Within HSE06, NaBiTi2O6 (R3) is found to have a mean atomic volume of 11.7 Å3/atom.
Within r2SCAN, Na3Sc(BO3)2 (P312) is found to have a computed direct gap E_g^dir of 3.86 eV.
Within r²SCAN, of the electrons alone, at long wavelengths, pyrite PtP2 is found to have a refractive index (RI) of 4.150 and a birefringence δ of 0.000.
Within r2SCAN, Na3ScGe2O7 (Pnma, #62) is found to have a mean atomic volume of 13.3 Å3/atom.
hexagonal EuCl3 was studied in LDA, where its inverse absorption coefficient α⁻¹ at 30.4 nm from time-dependent density functional theory equals 48.4 nm, its inverse absorption coefficient α⁻¹ at 58.4 nm from time-dependent density functional theory equals 9.7 nm, its reflectivity at 30.4 nm (TDDFT) equals 0.64 %, its reflectivity at 58.4 nm (TDDFT) equals 8.6 % and its 1/e absorption depth at 30.4 nm normalised to that at 58.4 nm equals 5.0.
Within PET-OMat, harmonic (on a structure that the potential relaxed and DFT didn't), TaH (Cccm, #66) (element: H) is found to have a minimum optical mode frequency at Γ from a machine-learning force field (MLFF, imaginary modes negative) of 61 cm-1, a highest Γ-point phonon frequency without LO-TO splitting (machine-learning potential) of 1457 cm-1, a lowest phonon frequency at cell-doubling wavevectors from a machine-learning potential (negative if imaginary) of 32 cm-1, a largest imaginary phonon frequency from a machine-learning potential (given as negative, 0 if none) of 0 cm-1, an upper limit of the phonon spectrum predicted by an ML potential of 1472 cm-1 and an average vibrational frequency calculated with a machine-learned force field of 729 cm-1.
AgSiAsTe (Pca2_1, #29) was studied in r2SCAN, where its computed direct gap E_g^dir equals 0.82 eV.
Ca2MgWO6 (R-3, #148) was studied in r2SCAN, where its E_f equals -2.99 eV/atom.
Within DD-r²SCANH with spin-orbit coupling, Li2WO3(TeO3) (R3, #146) is found to have a computed bandgap of 5.19 eV.
Within optB86b-vdW, MoSeBr (F-43m, #216) is found to have a ρ_calc of 6.46 g/cc and a ΔE vs. competing phases of 32 meV atom⁻¹.
Within r²SCAN+rVV10, ScS (P63/mmc) is found to have a net magnetic moment μ of 0.00 μB/atom.
Within r2SCAN, ThBeSi (P6_3/mmc, #194) is found to have a mean atomic volume of 19.1 Å3/atom.